HSE predicts that Pd7V [Fm-3m] has an E_form of -0.25 eV per atom. LAK predicts that C2HfZr2 [R-3m] (remark: doubtful: it includes the strain energy of another functional's geometry) has an E_form of -0.85 eV per atom. LDA gives C4NbTaTi2 [Pmm2] an E_form of -0.83 eV per atom. GGA-PBEsol gives AsCa2Na3Sb2Sr [Amm2] an E_form of -0.82 eV per atom. r2SCAN+SOC predicts that B4Nb3W [Cm] has an E_form of -0.75 eV per atom. LDA gives half-Heusler HfIrSb an E_form of -0.93 eV per atom. r2SCAN+D3(BJ)-ATM predicts that AcLuS3 [Cmcm] has an E_form of -2.57 eV per atom. r²SCAN predicts that Ca2HN2 [C2/c] has an E_form of -0.72 eV per atom.